Calculations on a two-dimensional (2D) nanosheet of Hf$_2$SnS$_3$Se$_3$ with PET-OMAD-S (machine-learned potential) yield an alloy formation energy referenced to the corresponding SnSSe and HfSSe sheets of 46.72 meV/atom.